Compound; Symmetry; Theory; Result
MnIrPt2 intermetallic; P4/mmm; DFT-PBEsol; "a-axis lattice constant 3.812 Å; lattice parameter c 3.890 Å"
Pd4Au5 intermetallic; I4/mmm; r2SCAN+D3(BJ)-ATM; D(E) averaged from about 0.2 eV below to about 0.2 eV above EF 0.462 states/eV per atom